First-principles data

- α-cristobalite SiO2(101) with 4.9 single silanols per nm², band of the bend of OH bonded to Hf (mixed with the Hf-O stretch of OH bonded to Hf; bend of OH bonded to Hf and Si; one mode per cell) at the reacting site after the step Hf-O-H* + SiCl4 → Hf-O-SiCl3* + HCl (earlier: HfCl4 binds at O-H and loses Cl as HCl, then H2O replaces the grafted group's Cl with OH, releasing HCl (three times)), 1.6 nm² cell: r2SCAN+rVV10 (remark: the product may have lower forms; less sure, as it couples to atoms that were held) assigned motion's contribution to the vibrational band 35 %